Relaxed structures from a DFT study of an As vacancy near the interface of pseudomorphic Al0.25Ga0.75As on GaAs(001)

They can include metastable forms and reference structures, such as a clean host or a free molecule. Learned potentials proposed many of the starting structures, and made any amorphous part.

A periodic cell (Al12As95Ga84, charge -3), relaxed in r2SCAN:
191
Lattice="11.3359 0 0 0 11.3359 0 0 0 34.0223" pbc="T T T"
As 1.381 1.382 0.675
As 7.059 1.393 0.678
As 4.228 4.229 0.676
As 9.893 4.226 0.675
As 1.392 7.059 0.678
As 7.056 7.057 0.675
As 4.226 9.893 0.675
As 9.898 9.898 0.678
Ga 5.651 2.819 2.094
Ga 11.315 2.814 2.092
Ga 2.818 5.652 2.094
Ga 8.484 5.651 2.092
Ga 5.65 8.485 2.092
Ga 11.321 8.486 2.094
Ga 2.813 11.316 2.092
Ga 8.486 11.321 2.094
As 4.235 1.402 3.52
As 9.904 1.403 3.526
As 1.401 4.236 3.52
As 7.07 4.238 3.524
As 4.237 7.071 3.524
As 9.905 7.071 3.522
As 1.402 9.905 3.526
As 7.07 9.906 3.522
Ga 2.828 2.828 4.941
Ga 8.495 2.829 4.944
Ga 5.662 5.663 4.944
Ga 11.33 5.663 4.942
Ga 2.829 8.496 4.944
Ga 8.496 8.497 4.943
Ga 5.662 11.331 4.942
Ga 11.33 11.331 4.945
As 1.414 1.415 6.367
As 7.082 1.415 6.367
As 4.247 4.248 6.366
As 9.915 4.249 6.366
As 1.414 7.083 6.367
As 7.082 7.083 6.366
As 4.248 9.916 6.366
As 9.916 9.917 6.368
Ga 2.84 0.006 7.793
Ga 8.509 0.007 7.795
Ga 0.005 2.841 7.793
Ga 5.673 2.841 7.793
Ga 2.84 5.674 7.793
Ga 8.507 5.675 7.793
Ga 0.007 8.51 7.795
Ga 5.674 8.508 7.793
As 4.26 1.425 9.209
As 9.929 1.428 9.213
As 1.424 4.261 9.209
As 7.092 4.261 9.211
As 4.26 7.093 9.211
As 9.927 7.095 9.21
As 1.427 9.93 9.213
As 7.094 9.928 9.21
Ga 0.022 0.023 10.649
Ga 5.686 0.017 10.642
Ga 2.85 2.851 10.639
Ga 8.518 2.853 10.645
Ga 0.016 5.687 10.642
Ga 5.684 5.685 10.646
Ga 2.852 8.519 10.645
Ga 8.519 8.52 10.642
As 1.444 1.445 12.062
As 7.104 1.436 12.055
As 4.266 4.267 12.054
As 9.938 4.276 12.056
As 1.435 7.105 12.055
As 7.105 7.106 12.056
As 4.274 9.939 12.056
As 9.94 9.941 12.052
Ga 2.871 0.03 13.497
Ga 8.535 0.03 13.493
Ga 0.029 2.872 13.497
Ga 5.689 2.856 13.492
Ga 2.855 5.69 13.492
Ga 8.531 5.701 13.498
Ga 0.029 8.536 13.493
Ga 5.7 8.532 13.498
As 4.293 1.44 14.916
As 9.957 1.449 14.895
As 1.439 4.294 14.916
As 7.111 4.276 14.891
As 4.275 7.112 14.891
As 9.949 7.128 14.904
As 7.127 9.95 14.904
As 1.448 9.958 14.895
Ga 0.049 0.05 16.349
Ga 2.851 2.852 16.345
Ga 8.541 2.872 16.332
Ga 5.695 5.696 16.327
Ga 2.871 8.542 16.332
Ga 5.737 0.036 16.366
Ga 0.035 5.738 16.366
Ga 8.555 8.556 16.363
As 4.278 4.279 17.722
As 9.945 4.298 17.732
As 7.118 7.119 17.725
As 4.297 9.946 17.732
As 7.184 1.442 17.768
As 1.449 1.45 17.77
As 1.441 7.185 17.768
As 9.98 9.981 17.768
Ga 5.704 2.847 19.146
Ga 2.846 5.705 19.145
Ga 11.327 2.879 19.205
Ga 8.535 5.721 19.175
Ga 5.721 8.536 19.175
Ga 2.878 11.328 19.205
Ga 8.662 0.094 19.282
Ga 0.093 8.663 19.282
As 4.293 1.456 20.542
As 1.456 4.294 20.542
As 7.1 4.278 20.545
As 4.277 7.101 20.545
As 9.955 7.163 20.567
As 7.162 9.956 20.567
As 10.139 1.429 20.759
As 1.428 10.14 20.759
Ga 8.546 2.857 21.944
Ga 2.856 8.546 21.944
Al 5.69 0.011 21.951
Ga 2.557 2.558 22.011
Al 5.628 5.629 21.978
Al 0.011 5.69 21.951
Ga 8.605 8.606 22.052
Al 0.766 0.766 22.765
As 4.144 4.144 23.287
As 7.088 7.089 23.342
As 10.108 10.109 23.337
As 7.107 1.419 23.37
As 9.9 4.305 23.37
As 1.419 7.108 23.37
As 4.304 9.901 23.37
Ga 11.265 2.526 24.449
Ga 2.526 11.265 24.449
Ga 5.582 2.783 24.738
Ga 2.783 5.583 24.738
Ga 8.458 5.657 24.767
Ga 5.657 8.459 24.768
Ga 11.287 8.528 24.774
Ga 8.527 11.287 24.773
As 4.088 1.302 26.037
As 1.301 4.089 26.037
As 9.869 1.411 26.22
As 7.027 4.206 26.171
As 4.205 7.028 26.171
As 9.887 7.056 26.189
As 1.41 9.87 26.22
As 7.056 9.887 26.19
Ga 2.775 2.776 27.484
Al 11.307 5.557 27.502
Al 5.556 11.308 27.502
Ga 8.435 2.786 27.596
Al 5.623 5.624 27.575
Ga 2.785 8.436 27.596
Ga 8.47 8.471 27.593
Al 11.298 11.298 27.566
As 1.382 1.383 29
As 6.985 1.361 28.993
As 4.191 4.191 28.979
As 9.877 4.214 29.006
As 1.36 6.986 28.993
As 7.042 7.043 29.016
As 4.214 9.878 29.006
As 9.889 9.889 29.022
Ga 5.606 2.793 30.406
Ga 11.301 2.795 30.405
Ga 2.792 5.607 30.406
Ga 8.472 5.634 30.416
Ga 11.301 8.442 30.399
Ga 5.633 8.473 30.416
Ga 2.795 11.302 30.405
Ga 8.441 11.302 30.399
As 9.873 1.382 31.843
As 7.043 4.213 31.844
As 4.212 7.043 31.844
As 1.381 9.874 31.843
As 4.207 1.38 31.864
As 1.379 4.208 31.864
As 9.886 7.049 31.864
As 7.049 9.887 31.864
Al 11.302 11.303 33.247
Ga 2.8 2.801 33.274
Ga 8.47 2.808 33.257
Al 5.64 5.64 33.256
Al 11.311 5.638 33.267
Ga 2.807 8.471 33.257
Ga 8.476 8.477 33.268
Al 5.638 11.311 33.267

A periodic cell (Al12As95Ga84, charge -2, net moment 1 μB), relaxed in r2SCAN:
191
Lattice="11.3359 0 0 0 11.3359 0 0 0 34.0223" pbc="T T T"
As 1.383 1.384 0.674
As 7.058 1.392 0.679
As 4.228 4.229 0.675
As 9.894 4.227 0.677
As 1.391 7.059 0.679
As 7.056 7.057 0.675
As 4.226 9.895 0.677
As 9.897 9.898 0.677
Ga 5.651 2.82 2.096
Ga 11.317 2.815 2.095
Ga 2.819 5.652 2.097
Ga 8.484 5.652 2.096
Ga 5.651 8.485 2.096
Ga 11.32 8.487 2.097
Ga 2.814 11.318 2.095
Ga 8.486 11.321 2.097
As 4.236 1.403 3.52
As 9.905 1.403 3.525
As 1.402 4.237 3.52
As 7.07 4.239 3.523
As 4.238 7.071 3.523
As 9.905 7.072 3.522
As 1.402 9.906 3.525
As 7.071 9.906 3.522
Ga 2.828 2.829 4.942
Ga 8.496 2.83 4.944
Ga 5.662 5.663 4.944
Ga 11.331 5.663 4.943
Ga 2.829 8.497 4.944
Ga 8.497 8.498 4.944
Ga 5.662 11.332 4.943
Ga 11.33 11.331 4.945
As 1.414 1.415 6.366
As 7.083 1.415 6.366
As 4.248 4.249 6.365
As 9.916 4.249 6.365
As 1.414 7.084 6.366
As 7.082 7.083 6.366
As 4.248 9.917 6.365
As 9.917 9.918 6.367
Ga 2.84 0.006 7.79
Ga 8.51 0.008 7.793
Ga 0.005 2.841 7.79
Ga 5.674 2.841 7.791
Ga 2.84 5.675 7.791
Ga 8.507 5.675 7.791
Ga 0.007 8.51 7.793
Ga 5.674 8.508 7.791
As 4.261 1.426 9.207
As 9.93 1.428 9.213
As 1.425 4.261 9.207
As 7.093 4.261 9.211
As 4.26 7.094 9.211
As 9.927 7.095 9.208
As 1.427 9.931 9.213
As 7.094 9.928 9.208
Ga 0.022 0.023 10.645
Ga 5.686 0.017 10.636
Ga 2.851 2.852 10.633
Ga 8.519 2.853 10.641
Ga 0.017 5.687 10.636
Ga 5.685 5.686 10.642
Ga 2.853 8.52 10.641
Ga 8.519 8.52 10.637
As 9.939 9.94 12.05
As 1.445 1.446 12.061
As 7.104 1.436 12.052
As 4.267 4.268 12.052
As 9.939 4.276 12.054
As 1.435 7.105 12.052
As 7.106 7.107 12.055
As 4.275 9.94 12.054
Ga 2.874 0.032 13.491
Ga 8.534 0.029 13.484
Ga 0.031 2.875 13.491
Ga 5.691 2.857 13.484
Ga 2.856 5.691 13.484
Ga 8.532 5.7 13.49
Ga 0.029 8.535 13.484
Ga 5.699 8.533 13.49
As 4.297 1.441 14.915
As 9.958 1.447 14.889
As 1.44 4.298 14.915
As 7.113 4.276 14.886
As 4.275 7.113 14.886
As 9.949 7.127 14.902
As 1.447 9.958 14.889
As 7.126 9.95 14.902
Ga 0.048 0.048 16.336
Ga 2.857 2.857 16.333
Ga 8.543 2.869 16.318
Ga 5.697 5.697 16.312
Ga 2.868 8.543 16.318
Ga 5.74 0.037 16.36
Ga 0.036 5.741 16.36
Ga 8.551 8.552 16.35
As 4.284 4.285 17.715
As 9.942 4.297 17.725
As 7.116 7.117 17.721
As 4.296 9.943 17.725
As 7.192 1.442 17.769
As 1.451 1.451 17.757
As 1.441 7.193 17.769
As 9.977 9.978 17.76
Ga 5.714 2.857 19.129
Ga 2.856 5.714 19.13
Ga 2.888 0.006 19.179
Ga 0.005 2.889 19.178
Ga 8.533 5.718 19.163
Ga 5.717 8.534 19.163
Ga 8.654 0.071 19.273
Ga 0.07 8.655 19.273
As 4.303 1.46 20.52
As 1.46 4.302 20.521
As 7.106 4.279 20.547
As 4.277 7.107 20.547
As 9.949 7.15 20.57
As 7.149 9.949 20.57
As 10.13 1.446 20.739
As 1.444 10.132 20.74
Al 5.677 0.019 21.94
Ga 2.537 2.535 21.948
Ga 8.532 2.847 21.949
Al 0.018 5.677 21.941
Ga 2.845 8.533 21.949
Al 5.617 5.618 21.975
Ga 8.592 8.592 22.037
Al 0.694 0.7 22.554
As 4.121 4.122 23.268
As 7.081 7.082 23.342
As 10.096 10.097 23.317
As 7.097 1.413 23.368
As 9.933 4.253 23.366
As 1.411 7.097 23.368
As 4.253 9.933 23.364
Ga 11.312 2.512 24.549
Ga 2.518 11.314 24.552
Ga 5.577 2.791 24.725
Ga 2.789 5.577 24.725
Ga 8.469 5.639 24.774
Ga 5.637 8.469 24.774
Ga 11.276 8.519 24.757
Ga 8.518 11.277 24.758
As 4.098 1.328 26.06
As 1.325 4.096 26.058
As 9.862 1.38 26.221
As 7.024 4.202 26.164
As 4.2 7.024 26.164
As 9.886 7.054 26.183
As 1.378 9.864 26.22
As 7.053 9.887 26.183
Ga 2.782 2.784 27.524
Al 11.302 5.564 27.514
Al 5.564 11.303 27.515
Ga 8.437 2.795 27.595
Al 5.625 5.627 27.577
Ga 2.793 8.439 27.594
Ga 8.465 8.466 27.595
Al 11.289 11.29 27.595
As 1.38 1.381 29.008
As 6.994 1.363 28.989
As 4.199 4.201 28.989
As 9.878 4.214 29.006
As 1.362 6.995 28.988
As 7.041 7.042 29.015
As 4.213 9.879 29.006
As 9.879 9.88 29.03
Ga 5.614 2.794 30.413
Ga 11.3 2.796 30.416
Ga 2.793 5.616 30.413
Ga 8.47 5.633 30.422
Ga 11.301 8.441 30.41
Ga 5.632 8.471 30.422
Ga 2.795 11.301 30.416
Ga 8.44 11.302 30.41
As 9.872 1.382 31.846
As 7.045 4.213 31.847
As 4.212 7.046 31.847
As 1.381 9.873 31.846
As 4.21 1.381 31.862
As 1.38 4.212 31.861
As 9.885 7.047 31.864
As 7.046 9.886 31.864
Ga 2.802 2.803 33.276
Ga 8.471 2.808 33.266
Al 5.64 5.641 33.26
Al 11.311 5.638 33.272
Ga 2.807 8.472 33.266
Ga 8.476 8.477 33.273
Al 5.637 11.312 33.272
Al 11.302 11.304 33.253

A periodic cell (Al12As95Ga84, charge -2, net moment 1 μB), relaxed in r2SCAN:
191
Lattice="11.3359 0 0 0 11.3359 0 0 0 34.0223" pbc="T T T"
As 1.408 1.415 0.689
As 7.079 1.414 0.693
As 9.918 4.25 0.694
As 4.25 4.254 0.692
As 1.413 7.082 0.692
As 7.078 7.082 0.694
As 4.247 9.921 0.693
As 9.916 9.919 0.692
Ga 2.829 0 2.105
Ga 5.667 2.834 2.106
Ga 11.335 2.831 2.108
Ga 2.833 5.668 2.107
Ga 8.5 5.667 2.106
Ga 5.664 8.502 2.106
Ga 11.334 8.5 2.105
Ga 8.5 11.335 2.107
As 4.253 1.413 3.531
As 9.921 1.412 3.534
As 1.419 4.247 3.533
As 7.087 4.247 3.534
As 4.253 7.081 3.534
As 9.921 7.08 3.533
As 1.418 9.915 3.533
As 7.086 9.915 3.533
Ga 2.839 2.83 4.948
Ga 8.507 2.829 4.949
Ga 0.005 5.663 4.948
Ga 5.672 5.664 4.949
Ga 2.838 8.498 4.948
Ga 8.506 8.497 4.948
Ga 0.004 11.331 4.949
Ga 5.671 11.332 4.948
As 1.425 1.409 6.371
As 7.093 1.409 6.371
As 4.26 4.244 6.371
As 9.928 4.243 6.372
As 1.425 7.077 6.371
As 7.093 7.077 6.372
As 4.259 9.912 6.371
As 9.927 9.911 6.372
Ga 0.011 2.826 7.792
Ga 5.679 2.826 7.79
Ga 2.844 5.66 7.79
Ga 8.513 5.66 7.791
Ga 0.01 8.493 7.79
Ga 5.678 8.494 7.791
Ga 2.845 11.328 7.791
Ga 8.512 11.328 7.79
As 4.267 1.406 9.209
As 9.933 1.405 9.21
As 1.432 4.24 9.21
As 7.099 4.24 9.21
As 4.265 7.074 9.21
As 9.934 7.074 9.21
As 1.431 9.907 9.209
As 7.099 9.908 9.21
Ga 2.853 2.823 10.632
Ga 8.518 2.822 10.633
Ga 0.017 5.657 10.633
Ga 5.684 5.656 10.633
Ga 2.85 8.49 10.633
Ga 8.519 8.491 10.633
Ga 0.017 11.323 10.633
Ga 5.685 11.325 10.633
As 1.441 1.401 12.044
As 7.105 1.403 12.049
As 4.272 4.237 12.05
As 9.94 4.236 12.047
As 1.437 7.071 12.049
As 7.106 7.07 12.047
As 4.271 9.905 12.047
As 9.939 9.903 12.049
Ga 0.026 2.817 13.47
Ga 5.691 2.819 13.479
Ga 2.856 5.654 13.477
Ga 8.524 5.653 13.475
Ga 0.022 8.487 13.479
Ga 5.69 8.487 13.473
Ga 2.858 11.321 13.476
Ga 8.524 11.321 13.477
As 4.277 1.399 14.889
As 9.952 1.398 14.882
As 1.444 4.229 14.884
As 7.116 4.233 14.889
As 4.276 7.071 14.886
As 9.944 7.064 14.889
As 1.444 9.902 14.888
As 7.109 9.9 14.886
Ga 2.861 2.814 16.322
Ga 8.544 2.816 16.316
Ga 0.028 5.642 16.316
Ga 5.694 5.65 16.314
Ga 2.862 8.487 16.322
Ga 8.528 8.484 16.318
Ga 0.031 11.32 16.32
Ga 5.696 11.317 16.32
As 1.442 1.4 17.734
As 7.135 1.393 17.716
As 4.285 4.231 17.722
As 9.962 4.223 17.739
As 1.449 7.052 17.719
As 7.112 7.064 17.724
As 4.273 9.911 17.732
As 9.953 9.897 17.724
Ga 5.715 2.808 19.139
Ga 0.034 8.469 19.148
Ga 0.047 2.814 19.196
Ga 2.861 5.635 19.165
Ga 8.536 5.645 19.153
Ga 5.693 8.485 19.153
Ga 2.861 11.334 19.182
Ga 8.545 11.315 19.166
As 4.316 1.413 20.553
As 9.974 1.375 20.605
As 1.492 4.202 20.609
As 7.127 4.223 20.56
As 4.274 7.068 20.554
As 9.951 7.057 20.567
As 1.45 9.87 20.558
As 7.119 9.896 20.557
Ga 8.521 2.791 22.011
Al 0.053 5.644 21.992
Al 5.713 5.669 21.968
Ga 2.913 8.521 22.027
Ga 8.509 8.465 21.995
Al 0.006 11.207 22.044
Al 5.653 11.266 21.999
Ga 2.953 2.794 22.097
Ga 1.47 1.387 23.384
As 7.057 1.405 23.394
As 9.961 4.217 23.403
As 4.341 4.298 23.412
As 1.421 7.103 23.397
As 7.073 7.091 23.399
As 9.894 9.852 23.426
As 4.117 10.067 23.45
Ga 5.581 8.586 24.744
Ga 2.847 5.681 24.791
Ga 8.504 5.662 24.816
Ga 8.483 11.331 24.799
Ga 0.007 2.795 24.902
Ga 5.616 2.781 24.887
Ga 0.061 8.55 24.899
As 4.042 1.307 26.018
As 1.529 10.104 26.045
As 7.079 4.249 26.222
As 1.442 4.266 26.248
As 4.231 7.128 26.216
As 9.914 7.088 26.221
As 7.041 9.933 26.213
As 9.885 1.39 26.268
Al 5.55 0.08 27.51
Ga 2.741 8.604 27.534
Ga 2.9 2.783 27.573
Al 5.648 5.688 27.605
Al 11.328 5.68 27.634
Ga 8.477 8.516 27.614
Al 0.04 11.26 27.573
Ga 8.469 2.835 27.654
As 1.404 1.415 29.014
As 7.021 1.401 29.022
As 4.242 4.262 29.035
As 1.414 7.116 29.027
As 7.068 7.089 29.042
As 4.232 9.941 29.003
As 9.907 9.928 29.04
As 9.918 4.25 29.053
Ga 2.821 0.008 30.423
Ga 8.47 0.003 30.428
Ga 0.006 2.819 30.441
Ga 5.651 2.844 30.444
Ga 2.821 5.683 30.43
Ga 8.492 5.673 30.45
Ga 5.639 8.526 30.423
Ga 11.319 8.505 30.443
As 4.236 1.419 31.877
As 9.902 1.414 31.869
As 1.411 4.255 31.873
As 7.077 4.252 31.881
As 4.242 7.095 31.871
As 9.911 7.086 31.885
As 1.409 9.925 31.874
As 7.067 9.921 31.875
Al 5.656 0.005 33.282
Al 11.324 0.001 33.277
Ga 2.827 2.838 33.284
Ga 8.498 2.834 33.285
Al 5.659 5.675 33.279
Al 11.332 5.666 33.284
Ga 2.825 8.507 33.282
Ga 8.489 8.506 33.284

A periodic cell (Al12As95Ga84, charge -1), relaxed in r2SCAN:
191
Lattice="11.3359 0 0 0 11.3359 0 0 0 34.0223" pbc="T T T"
As 1.415 1.411 0.66
As 7.083 1.413 0.674
As 4.257 4.252 0.673
As 9.922 4.251 0.669
As 1.415 7.08 0.675
As 7.083 7.08 0.666
As 4.253 9.918 0.669
As 9.921 9.919 0.674
Ga 0.005 2.832 2.089
Ga 5.67 2.832 2.097
Ga 2.836 5.666 2.096
Ga 8.502 5.666 2.092
Ga 0 8.5 2.097
Ga 5.669 8.5 2.092
Ga 2.831 11.333 2.09
Ga 8.502 11.334 2.096
As 4.249 1.414 3.519
As 9.922 1.416 3.519
As 1.417 4.249 3.52
As 7.086 4.251 3.522
As 4.253 7.084 3.521
As 9.919 7.082 3.521
As 1.417 9.918 3.521
As 7.084 9.917 3.521
Ga 0.001 0 4.943
Ga 5.667 -0.001 4.943
Ga 2.834 2.832 4.942
Ga 8.504 2.833 4.943
Ga 0 5.666 4.944
Ga 5.669 5.667 4.944
Ga 2.835 8.502 4.944
Ga 8.502 8.501 4.943
As 1.417 1.417 6.368
As 7.085 1.417 6.368
As 4.251 4.25 6.367
As 9.919 4.251 6.369
As 1.417 7.085 6.368
As 7.085 7.085 6.368
As 4.251 9.919 6.369
As 9.919 9.919 6.367
Ga 2.834 0.001 7.793
Ga 8.503 0.001 7.793
Ga 0 2.834 7.793
Ga 5.667 2.835 7.793
Ga 2.835 5.668 7.793
Ga 8.502 5.669 7.793
Ga 0 8.503 7.793
Ga 5.669 8.502 7.793
As 4.248 1.419 9.218
As 9.921 1.417 9.218
As 1.416 4.252 9.215
As 7.084 4.253 9.215
As 4.252 7.085 9.215
As 9.918 7.087 9.215
As 1.417 9.921 9.216
As 7.085 9.92 9.215
Ga 0.004 0.002 10.647
Ga 5.669 0.002 10.64
Ga 2.83 2.837 10.646
Ga 8.502 2.836 10.641
Ga -0.001 5.671 10.64
Ga 5.669 5.67 10.645
Ga 2.835 8.504 10.641
Ga 8.501 8.504 10.644
As 1.417 1.421 12.073
As 7.084 1.419 12.06
As 4.25 4.254 12.065
As 9.917 4.255 12.06
As 1.416 7.088 12.059
As 7.085 7.088 12.067
As 4.253 9.921 12.061
As 9.918 9.921 12.065
Ga 2.847 0.005 13.496
Ga 8.502 0.006 13.491
Ga 5.667 2.834 13.491
Ga 11.324 2.838 13.496
Ga 2.831 5.673 13.491
Ga 8.502 5.669 13.495
Ga 0.002 8.504 13.49
Ga 5.667 8.507 13.495
As 4.272 1.412 14.923
As 9.897 1.431 14.921
As 1.418 4.249 14.906
As 7.082 4.249 14.91
As 4.243 7.095 14.911
As 9.925 7.084 14.911
As 1.415 9.931 14.902
As 7.087 9.927 14.912
Ga 0.003 0.021 16.328
Ga 2.831 2.824 16.332
Ga 0.001 5.658 16.34
Ga 5.659 5.665 16.328
Ga 2.831 8.524 16.34
Ga 8.509 8.511 16.332
Ga 5.702 0.009 16.373
Ga 8.467 2.833 16.373
As 4.252 4.233 17.741
As 1.415 7.094 17.74
As 7.083 7.086 17.726
As 9.922 9.948 17.739
As 1.416 1.42 17.758
As 9.923 4.231 17.76
As 4.247 9.949 17.762
As 7.084 1.421 17.854
Ga 2.839 5.66 19.143
Ga 8.488 5.658 19.148
Ga 5.681 8.519 19.147
Ga 2.84 0.033 19.22
Ga 0.003 2.82 19.215
Ga 11.33 8.529 19.151
Ga 8.596 0.023 19.266
Ga 5.566 2.813 19.272
As 4.288 7.05 20.53
As 9.871 7.139 20.53
As 7.108 4.212 20.576
As 1.396 4.298 20.569
As 1.441 9.896 20.584
As 7.061 9.964 20.575
As 10.116 1.347 20.761
As 4.041 1.507 20.772
Al 11.298 5.737 21.918
Ga 2.878 8.45 21.943
Al 5.602 0.036 21.979
Ga 8.552 2.798 21.991
Al 5.684 5.643 21.966
Ga 8.477 8.536 21.979
Al 0.339 11.259 22.327
Ga 2.428 2.936 22.383
As 9.948 4.281 23.339
As 7.08 1.41 23.381
As 4.249 4.282 23.393
As 1.416 7.08 23.376
As 7.081 7.082 23.371
As 4.223 9.907 23.361
As 9.934 9.895 23.395
Ga 2.318 11.233 24.31
Ga 0.434 2.925 24.361
Ga 8.567 0.04 24.787
Ga 5.593 2.782 24.791
Ga 8.488 5.632 24.786
Ga 2.885 5.723 24.815
Ga 11.301 8.449 24.822
Ga 5.68 8.535 24.785
As 4.02 1.296 25.969
As 10.136 1.51 25.984
As 7.069 4.2 26.177
As 1.456 4.273 26.172
As 9.875 7.045 26.219
As 4.296 7.123 26.226
As 1.399 9.879 26.187
As 7.105 9.959 26.182
Al 5.562 0.028 27.472
Al 11.335 0.019 27.527
Ga 2.853 2.788 27.529
Ga 8.604 2.806 27.49
Al 5.688 5.647 27.6
Al 11.332 5.644 27.587
Ga 2.844 8.515 27.61
Ga 8.486 8.516 27.61
As 7.081 1.407 28.896
As 1.414 1.41 28.992
As 4.25 4.224 28.987
As 9.928 4.231 29.009
As 1.415 7.072 29.005
As 7.083 7.078 29.026
As 4.259 9.944 29.01
As 9.928 9.944 28.99
Ga 2.83 0.011 30.421
Ga 8.468 0 30.379
Ga 0.006 2.815 30.422
Ga 5.702 2.824 30.377
Ga 2.834 5.645 30.412
Ga 8.511 5.658 30.425
Ga 0.003 8.51 30.41
Ga 5.662 8.507 30.425
As 4.272 1.422 31.834
As 9.897 1.405 31.833
As 7.088 4.241 31.844
As 4.245 7.077 31.843
As 9.927 7.087 31.846
As 1.419 9.92 31.85
As 7.085 9.921 31.848
As 1.418 4.239 31.853
Al 5.668 0 33.263
Ga 2.849 2.83 33.263
Ga 8.503 2.828 33.267
Al 0.005 5.666 33.263
Al 5.668 5.663 33.257
Ga 2.832 8.496 33.268
Ga 8.505 8.501 33.265
Al 11.324 11.333 33.255

A periodic cell (Al12As95Ga84, charge -1), relaxed in r2SCAN:
191
Lattice="11.3359 0 0 0 11.3359 0 0 0 34.0223" pbc="T T T"
As 1.411 1.416 0.66
As 7.08 1.416 0.675
As 4.253 4.258 0.673
As 9.918 4.254 0.669
As 1.413 7.084 0.674
As 7.08 7.084 0.666
As 4.251 9.923 0.669
As 9.919 9.922 0.674
Ga 2.832 0.005 2.089
Ga 8.501 0.001 2.096
Ga 5.667 2.837 2.096
Ga 11.333 2.832 2.09
Ga 2.833 5.671 2.096
Ga 8.5 5.67 2.092
Ga 5.667 8.503 2.092
Ga 11.335 8.503 2.096
As 4.25 1.418 3.52
As 9.919 1.418 3.521
As 1.415 4.25 3.518
As 7.085 4.254 3.521
As 4.251 7.087 3.521
As 9.918 7.085 3.521
As 1.417 9.923 3.519
As 7.083 9.92 3.521
Ga 0.001 0.002 4.943
Ga 5.667 0.001 4.943
Ga 2.833 2.835 4.942
Ga 8.502 2.836 4.943
Ga 0 5.668 4.943
Ga 5.668 5.67 4.944
Ga 2.834 8.505 4.943
Ga 8.502 8.503 4.943
As 1.418 1.418 6.368
As 7.086 1.418 6.368
As 4.251 4.252 6.367
As 9.92 4.252 6.369
As 1.418 7.086 6.368
As 7.086 7.086 6.368
As 4.251 9.92 6.369
As 9.92 9.92 6.367
Ga 2.835 0.002 7.793
Ga 8.504 0.001 7.793
Ga 0.002 2.835 7.793
Ga 5.669 2.836 7.793
Ga 2.835 5.668 7.793
Ga 8.503 5.67 7.793
Ga 0.001 8.505 7.793
Ga 5.669 8.503 7.793
As 4.253 1.417 9.215
As 9.921 1.418 9.216
As 1.42 4.25 9.218
As 7.086 4.253 9.215
As 4.253 7.085 9.215
As 9.92 7.087 9.215
As 1.418 9.922 9.218
As 7.088 9.919 9.215
Ga 0.002 0.005 10.647
Ga 5.671 0 10.64
Ga 2.838 2.832 10.646
Ga 8.504 2.836 10.641
Ga 0.002 5.67 10.64
Ga 5.67 5.67 10.645
Ga 2.836 8.503 10.641
Ga 8.505 8.502 10.644
As 1.421 1.418 12.073
As 7.088 1.418 12.059
As 4.255 4.251 12.065
As 9.921 4.254 12.061
As 1.42 7.086 12.06
As 7.088 7.086 12.067
As 4.256 9.918 12.06
As 9.922 9.92 12.065
Ga 8.504 0.004 13.49
Ga 0.005 2.848 13.496
Ga 5.673 2.832 13.491
Ga 2.834 5.668 13.491
Ga 8.508 5.668 13.495
Ga 0.006 8.504 13.491
Ga 5.67 8.504 13.495
Ga 2.839 11.325 13.497
As 4.249 1.419 14.906
As 9.931 1.416 14.903
As 7.095 4.244 14.912
As 1.413 4.273 14.923
As 4.25 7.083 14.91
As 9.928 7.088 14.911
As 1.431 9.898 14.921
As 7.084 9.926 14.911
Ga 0.022 0.005 16.328
Ga 5.659 0.003 16.341
Ga 2.824 2.832 16.333
Ga 8.524 2.832 16.34
Ga 5.665 5.661 16.328
Ga 8.512 8.51 16.331
Ga 0.01 5.703 16.373
Ga 2.833 8.469 16.373
As 7.095 1.416 17.742
As 4.234 4.253 17.741
As 7.087 7.084 17.726
As 9.949 9.923 17.739
As 1.42 1.418 17.758
As 9.949 4.248 17.762
As 4.232 9.924 17.761
As 1.422 7.085 17.854
Ga 5.66 2.84 19.144
Ga 8.519 5.682 19.147
Ga 5.658 8.489 19.148
Ga 2.821 0.005 19.216
Ga 0.033 2.842 19.22
Ga 8.53 11.331 19.152
Ga 2.813 5.568 19.272
Ga 0.023 8.597 19.265
As 7.051 4.289 20.53
As 7.139 9.872 20.53
As 4.297 1.398 20.572
As 9.898 1.441 20.586
As 4.213 7.108 20.575
As 9.964 7.062 20.574
As 1.507 4.043 20.772
As 1.349 10.116 20.76
Ga 8.451 2.879 21.943
Al 5.737 11.298 21.919
Al 0.035 5.604 21.978
Al 5.644 5.685 21.966
Ga 8.536 8.477 21.979
Ga 2.799 8.552 21.99
Al 11.263 0.337 22.326
Ga 2.931 2.431 22.385
As 4.282 9.947 23.338
As 7.08 1.417 23.376
As 9.907 4.224 23.361
As 4.281 4.25 23.393
As 1.41 7.08 23.381
As 7.083 7.081 23.372
As 9.895 9.935 23.395
Ga 11.232 2.317 24.308
Ga 2.923 0.43 24.358
Ga 5.722 2.886 24.814
Ga 2.782 5.594 24.791
Ga 8.536 5.68 24.786
Ga 5.633 8.488 24.786
Ga 0.039 8.567 24.786
Ga 8.449 11.302 24.821
As 1.296 4.022 25.97
As 1.51 10.135 25.985
As 9.878 1.401 26.187
As 4.271 1.456 26.169
As 7.122 4.296 26.225
As 4.201 7.069 26.177
As 9.959 7.105 26.182
As 7.045 9.876 26.219
Al 0.019 0 27.527
Ga 2.789 2.854 27.528
Al 0.029 5.564 27.472
Ga 2.808 8.604 27.49
Ga 8.514 2.845 27.61
Al 5.647 5.689 27.6
Ga 8.516 8.487 27.61
Al 5.643 11.333 27.586
As 1.407 7.082 28.896
As 1.41 1.415 28.992
As 7.071 1.416 29.004
As 4.224 4.251 28.987
As 9.944 4.26 29.009
As 7.078 7.083 29.025
As 4.231 9.929 29.009
As 9.944 9.929 28.99
Ga 2.815 0.008 30.422
Ga 8.51 0.004 30.41
Ga 0.011 2.831 30.421
Ga 5.646 2.835 30.412
Ga 2.824 5.703 30.377
Ga 8.507 5.663 30.425
Ga 0.001 8.469 30.379
Ga 5.658 8.512 30.425
As 9.92 1.42 31.849
As 7.077 4.246 31.843
As 1.422 4.273 31.833
As 4.241 7.088 31.844
As 9.921 7.086 31.847
As 1.405 9.898 31.833
As 7.087 9.928 31.845
As 4.239 1.419 31.853
Al 5.666 0.006 33.263
Ga 2.83 2.85 33.263
Ga 8.497 2.833 33.267
Al 0.001 5.669 33.262
Al 5.663 5.669 33.257
Ga 2.828 8.504 33.267
Ga 8.501 8.506 33.265
Al 11.333 11.325 33.254
